{"formula": "amorphous In-Zn-O with In:Zn = 1:1", "case": "O atom (of a hydroxyl; neighbours Zn at 1.97 Å (which has 4 O), Zn at 2.06 Å (4 O), Zn at 2.46 Å (5 O); H at 1.024 Å; 1.02 Å from the defect) at interstitial H (charge +1; as a hydroxyl; nearest metals Zn at 2.2 Å, Zn at 2.3 Å, In at 2.4 Å, Zn at 2.8 Å and In at 2.9 Å), spectral broadening 1 eV, measured ZnO peak used as the energy calibration standard", "xc": "r²SCAN with half a core hole", "remark": "not checked against measurements; a learned potential made the glass", "O K-edge σ_abs at peak 1 of 2 [Mb]": 0.91, "oxygen K-edge photoabsorption cross section at peak 2 of 2 [Mb]": 1.51}
{"formula": "a free-standing (011) film of 3 cation layers cut from polar orthorhombic (Pmn21) HfO2", "case": "indexed on a 3.4 × 5.1 × 3.8 Å cell, bare, faces named by its polarization as cut", "xc": "r²SCAN+rVV10", "remark": "not checked against measurements; the film left that phase as it relaxed, and what it became depends on the search", "surface excess energy per unit area relative to the parent crystal, averaged over both sides [J/m²]": 1.333, "ΔE vs. bulk monoclinic (P21/c) [meV per cation]": 712.2, "vacuum level offset ΔE_vac (positive polar face minus negative polar face) [eV]": 0.00}
{"formula": "the gas-phase dissociative electron attachment e⁻ + SbCl2(OMe) → SbCl(OMe) + Cl⁻", "xc": "B2GP-PLYP-D3(BJ)//ωB97X-D3(BJ)", "remark": "not checked against measurements", "0 K thermochemical limit for the reaction [eV]": 0.02}
{"formula": "bixbyite indium oxide", "sg": "Ia-3", "case": "Si_In-V_O associate, charge +3, on the In site with 6 O at 2.13 to 2.23 Å, atom: In with 5 O at 2.10 to 2.25 Å, 2.3 Å from the defect", "xc": "HSE06 ΔSCF on r²SCAN geometries", "remark": "such values missed their lab check, which had only other elements", "In 3d core-level shift relative to the same site in the perfect crystal [eV]": 1.63, "ΔEB(In 3d) relative to the perfect-crystal In site average [eV]": 1.59}
{"formula": "interstitially B-doped Σ3 (111)[1-10] symmetric tilt GB in bcc Mo", "case": "boundary decorated with one B atom per 0.17 nm², elongated along its normal at 0 K with the cross-section held fixed, bicrystal cell of 30 sites, smallest width 4.5 Å, interboundary distance 14 Å", "xc": "PBEsol", "remark": "not checked against measurements; usually a few % past an instability", "theoretical tensile strength (peak normal stress) [GPa]": 35.2}
{"formula": "amorphous SiO2 film surface with an areal OH density of 4.1/nm²", "case": "reaction O-H* + Hf(NMe2)4 → O-Hf(NMe2)3* + HNMe2 (Hf(NMe2)4 = tetrakis(dimethylamido)hafnium) at a full inhibitor layer of benzotriazole (bound by benzotriazole + OH* → C6H4N3* + H2O; 2.1 per nm²), 1.45 nm² supercell, gas pressure 10 Pa", "xc": "transition-state theory on r²SCAN+rVV10", "remark": "not checked against measurements; one patch of a glass that a learned potential made; the slab has a lower form; with estimated vibrations", "log10 of the net rate per site in s⁻¹ at 150 °C, ignoring competing reactions": -1.1, "log10 of the net rate per site in s⁻¹ at 250 °C, ignoring competing reactions": -1.8, "log10 of the net rate per site in s⁻¹ at 350 °C, ignoring competing reactions": -2.2}
{"formula": "product complex of the gas-phase ligand exchange Cu(Me-amd) + SiH2Cl2 → CuCl + SiH2ClN(C(CH3)(NCH3))(CH3)", "case": "singlet; Me-amd: N,N'-dimethylacetamidinate", "xc": "ωB97X-D3(BJ)", "Si-N internuclear distance for the bond formed in going from reactants to products [angstrom]": 1.76, "Si-N MBO (bond formed on reaction)": 0.98}
{"formula": "titanium disilicide (TiSi2)", "sg": "Fddd", "case": "isolated 1.7 nm thick (001) slab, a shortest and c longest, 8 atomic planes, 5.1 F adatoms per nm² in an ordered array on the upper surface, 300 K, current ∥ [1-10], atomic-sphere projection", "xc": "r2SCAN", "ballistic conductance fraction on the F adatoms [%]": 0.7, "proportion of the total ballistic conductance G_bal on the Ti and Si atoms of plane 1 from the top [%]": 10.6, "proportion of the total ballistic conductance G_bal on the Ti and Si atoms of plane 2 from the top [%]": 12.1, "proportion of the total ballistic conductance G_bal on the Ti and Si atoms of plane 3 from the top [%]": 11.7, "proportion of the total ballistic conductance G_bal on the Ti and Si atoms of plane 4 from the top [%]": 11.3, "proportion of the total ballistic conductance G_bal on the Ti and Si atoms of plane 5 from the top [%]": 11.8}
{"formula": "amorphous phase of InGaZnO4 (3 K/ps quench)", "case": "Zn atom (bonded to 3 O and 1 H; to 4 O without the defect; 1.70 Å from the defect) at an O vacancy holding two H (charge +2; as one H on metal and a hydroxyl; the missing O was bonded to 1 In, 1 Ga and 2 Zn; nearest metals Ga at 1.9 Å, Zn at 2.1 Å, Zn at 2.5 Å, In at 2.6 Å and Ga at 3.5 Å)", "xc": "HSE06 on r²SCAN geometries", "remark": "such values missed their lab check; a learned potential made the glass; includes a lasting rearrangement of the glass", "⁶⁷Zn C_Q [MHz]": 14.2}
{"formula": "hydrogenated amorphous silicon carbonitride (SiCN:H) with 39% H (modelled as Si36N22C28H54)", "case": "reaction Si-N + H2S → Si-SH + H-N of one molecule with one Si-N bond, at the bond with the lowest transition state found", "xc": "r²SCAN+rVV10", "remark": "barely checked against measurements; the glass is a bond-switching model; probably about 0.2 eV too low, to judge by coupled cluster on molecules; not counting bonds whose product is barely a minimum; the attacked bond doesn't fully break; a higher saddle may lie on the way", "Ea (from the molecule's lowest state next to the bond) [eV]": 0.56}
{"formula": "La2O3", "sg": "P-3m1", "case": "A-type structure, in tension along [0001], other stresses relaxed", "xc": "r2SCAN", "[2-1-10] lateral strain at a longitudinal tensile strain of 15% [%]": -3.0, "[2-1-10] lateral strain at a longitudinal tensile strain of 16.2% [%]": -3.2, "[2-1-10] lateral strain at a longitudinal tensile strain of 17.5% [%]": -3.3}
{"formula": "electron-induced heterolytic dissociation Mn(CO)4 → Mn(CO)3⁻ + CO⁺ in the gas phase", "xc": "PBE0-D3(BJ)//ωB97X-D3(BJ)", "remark": "not checked against measurements; the double hybrid and the other functionals disagree; a ground state's spin is unsure", "0 K thermochemical limit for the reaction [eV]": 13.91}
{"formula": "adsorbed CHCCCHCHC on Rh(211)", "xc": "rev-vdW-DF2", "q_Bader(ads) [e]": -0.82, "work function change upon adsorption at one adsorbate per 1.07 nm² [eV]": -0.57, "highest unscaled harmonic adsorbate frequency ω_max [cm⁻¹]": 3077}
{"formula": "gaseous RuF3Cl", "case": "name: chlorotrifluororuthenium", "xc": "binary-encounter-Bethe (BEB) theory on Hartree-Fock orbitals with an ωB97M-V threshold", "remark": "not checked against measurements; its ionization threshold is unsure; Hartree-Fock's electronic state may differ from DFT's; a ground state's spin is unsure", "total EI cross section (100 eV) [Å²]": 8.94, "total EI cross section (200 eV) [Å²]": 8.00, "total EI cross section (500 eV) [Å²]": 5.19, "total EI cross section (1000 eV) [Å²]": 3.28}
{"formula": "aqueous cleavage of the Si-C bond of SiF-CH2 at a corner of the cage Si4(CH2)6, whose other corners bear H (a cluster model of SiC) by OH⁻", "case": "3 additional explicit water molecules, 1 M etchant, associative mechanism", "xc": "ωB97M-V/C-PCM//B3LYP-D4", "remark": "this method missed its lab check", "reactant-complex free energy at 25 °C, referenced to the free reactants [kJ/mol]": 46.8, "ΔG‡(TS1) vs. separated reactants (Si–O formation, 25 °C) [kJ/mol]": 78.6, "Gibbs free energy of the intermediate (adduct) relative to the separated reactants at 25 °C [kJ/mol]": 49.6, "G(TS2) − ΣG(isolated reactants) for Si–C bond breaking with H transfer at 25 °C [kJ/mol]": 110.3, "Gibbs free energy change from the separated reactants to the product complex at 25 °C [kJ/mol]": -76.9}
{"formula": "vacant O site in amorphous Ga2O3", "case": "EF = E_CBM, μ = ½E(O2)", "xc": "HSE06 (relaxed in HSE06)", "remark": "a learned potential made the glass; not checked against measurements", "standard deviation over samples of the formation energy at the most stable site, charge +2 [eV]": 0.36, "standard deviation over samples of the formation energy at the most stable site, charge 0 [eV]": 0.14}
{"formula": "C2H2 adsorbed on Al/Co-terminated CoAl(110)", "xc": "detailed balance with unit sticking on RPBE//rev-vdW-DF2", "remark": "the same calculation in rev-vdW-DF2 missed its lab check on binding energies", "base-10 logarithm of the desorption rate constant in s⁻¹ at 200 °C": -7.0, "base-10 logarithm of the desorption rate constant in s⁻¹ at 300 °C": -2.8, "base-10 logarithm of the desorption rate constant in s⁻¹ at 400 °C": 0.1}
{"formula": "wz-GaN with a cation-site In concentration of 16.7%", "case": "(0001)-oriented film at +1% biaxial strain, single Ga40In8N48 special quasirandom structure, monodomain", "xc": "r2SCAN", "remark": "not checked against measurements", "elastic stiffness constant C11 [GPa]": 313, "elastic stiffness constant C12 [GPa]": 114, "elastic stiffness constant C13 [GPa]": 92, "elastic stiffness constant C33 [GPa]": 338, "elastic stiffness constant C44 [GPa]": 88}
{"formula": "bilayer of a-Al2O3 on top of a-InGaZn4O7", "case": "added C atom (bonded to 1 H at 1.15 Å, 1 O at 1.22 Å and 1 Zn at 2.02 Å; 2.3 Å into the amorphous InGaZn4O7 from the interface) at C on O's site with added H (charge +3; 1.8 Å into the amorphous InGaZn4O7 from the interface) in a stack", "xc": "HSE06", "remark": "one small model of the interface; includes a wider rearrangement of the stack; a lower structure may be missing", "ground-state IAO charge of C [e]": -0.17}
{"formula": "niobium (Nb)", "sg": "Im-3m", "case": "tensile loading in the [100] direction, uniaxial stress state", "xc": "r2SCAN", "remark": "this method missed its lab check; in r2SCAN an instability sets in before the peak", "tensile σ_ideal (first true-stress peak) [GPa]": 17.8, "ratio of theoretical strength to Young's modulus (σth/E)": 0.110}
{"formula": "polar orthorhombic Hf0.5Zr0.5O2 (space group Pca2_1) with 12.5% of the cations replaced by In and 12.5% by Ta", "case": "zero external stress, random alloy modelled by one Hf12Zr12In4Ta4O64 SQS", "xc": "r²SCAN+rVV10", "mean static relative permittivity at constant strain": 23.4, "ε11^S (static, a = long axis)": 20.6, "ε22^S (static)": 25.3, "static dielectric constant along the polar c axis at fixed strain": 24.4}
{"formula": "Mg at the (10-12)[1-210] symmetric tilt grain boundary in hcp Ru", "case": "substituting for Ru, 1.46 solute atoms per nm²", "xc": "r²SCAN + Landauer transport", "remark": "this method missed its lab check on pure metals' clean boundaries; may not be converged", "impurity-induced excess boundary resistance (resistance × area) [fΩ m²]": 0.046, "specific resistance [fΩ m²]": 0.590, "average electron reflection coefficient [%]": 50.7, "conductance per area from the Landauer formula [×10¹⁵ S/m²]": 0.8596}
{"formula": "wz-AlN:Sr,Si with 12.5% Sr and 12.5% Si as percentages of all cation sites", "case": "zero stress, one Al36Sr6Si6N48 special quasirandom structure (SQS), single-domain", "xc": "PBEsol", "remark": "not checked against measurements", "elastic stiffness constant C11 [GPa]": 287, "elastic stiffness constant C12 [GPa]": 125, "elastic stiffness constant C13 [GPa]": 99, "elastic stiffness constant C33 [GPa]": 301, "elastic stiffness constant C44 [GPa]": 84}
{"formula": "wurtzite AlN with Ca on 12.5% of the cation sites and Ge on 12.5% of the cation sites", "case": "stress-free, one quasi-random Al36Ca6Ge6N48 cell, single domain", "xc": "r2SCAN", "remark": "the same calculation in r2SCAN+rVV10 missed its lab check", "33 component of the piezoelectric strain tensor d [pm/V]": 5.7, "31 component of the piezoelectric strain tensor d [pm/V]": -2.4, "15 component of the piezoelectric strain tensor d [pm/V]": -3.6, "d33,f with in-plane substrate clamping, along c [pm/V]": 4.13}